First-principles data

* fragmentation of an isolated HfF$_{2}$(OH) molecule into HfF$_{2}$⁻ and OH upon electron attachment: r2SCAN-D4//ωB97X-D3(BJ) (remark: not checked against measurements) thermochemical threshold at 0 K 4.85 eV
* V_O near the a-HfO$_{2}$/a-InGa$_{3}$Zn$_{2}$O$_{8}$ interface, site in the amorphous InGa$_{3}$Zn$_{2}$O$_{8}$ film, 2.5 Å off interface 1, bonds to 2 gallium and 1 indium: DFT-r2SCAN (remark: one site in one model; a metastable level in HSE06; the glass itself may hold the carrier; not converged with the cell's size; the same calculation in HSE06 missed its lab check) +1/0 trap level above the valence band edge of amorphous InGa$_{3}$Zn$_{2}$O$_{8}$ 1.44 eV
* clean (111) surface of Ir, reaction Hf(NMe2)4 → Hf(NMe2)3* + NMe2* (dissociative adsorption), A = 1.02 nm² per surface cell: r2SCAN+rVV10 (remark: this method missed its lab check on barriers; a higher saddle may lie on the way; crowded by its periodic images; the saddle covers only a later part of the step) transition-state energy relative to the adsorbed state 0.69 eV, relative energy of the transition state (zero = separated reactants) -3.42 eV, E$_{a}$,rev 0.15 eV
* SiC (4H polytype, (11$\bar{2}$0) face, H-covered), neutral Sn atom on Si's site, in-plane supercell area of 1.07 nm²: r2SCAN+rVV10 (remark: its k-points omit Γ, so the gap may be too wide) highest occupied level of the slab (with Sn in the third atomic layer, relative to vacuum) -5.44 eV, lowest unoccupied level of the slab (with Sn in the third atomic layer, relative to vacuum) -1.93 eV, highest occupied level of the slab (with Sn in the fourth atomic layer, relative to vacuum) -5.41 eV, lowest unoccupied level of the slab (with Sn in the fourth atomic layer, relative to vacuum) -1.91 eV
* tetragonal LaPt$_{2}$Si$_{2}$ (P4/nmm, no. 129), after r2SCAN structural relaxation: r2SCAN with spin–orbit coupling G/A (ballistic) across (001) 0.232 ×10¹⁵ S/m², G/A (ballistic) across (100) 0.624 ×10¹⁵ S/m², G/A (ballistic) across (110) 0.622 ×10¹⁵ S/m², G/A (ballistic) across (101) 0.581 ×10¹⁵ S/m², G/A (ballistic) across (111) 0.598 ×10¹⁵ S/m²
* hexagonal Ru (P6$_{3}$/mmc, no. 194), iridium on a ruthenium site at an I1-type (0001) stacking fault: DFT-r2SCAN (remark: not checked against measurements) segregation energy at the site closest to the fault plane (negative = bound) -0.085 eV
* the aqueous equilibrium [Hf(OH)4(H2O)2] + C2F3O2⁻ + H⁺ ⇌ [Hf(C2F3O2)(OH)3(H2O)2] + H2O, ligand, in any protonation state: trifluoroacetate: DLPNO-CCSD(T)/CBS//B3LYP-D4 plus ωB97M-V/SMD solvation with no outer waters and a literature proton hydration energy (remark: not checked against measurements, and ωB97M-V/SMD's mean absolute error on binding constants is 8.1 log units) log K at 25 °C 8.2
* α-Ti (P63/mmc), Au on Ti's site next to a vacancy of Ti, in the lowest form on its migration path: DFT-PBEsol (remark: a rival form or path lies close; this method missed its lab check) lowest principal value of the force dipole tensor (positive when it dilates the crystal) -7.9 eV, second-largest principal component of the elastic dipole tensor (positive if the defect expands the lattice) -6.3 eV, P$_{1}$ (elastic dipole principal values ordered P$_{1}$ ≥ P$_{2}$ ≥ P$_{3}$, positive for dilatation of the crystal) -4.3 eV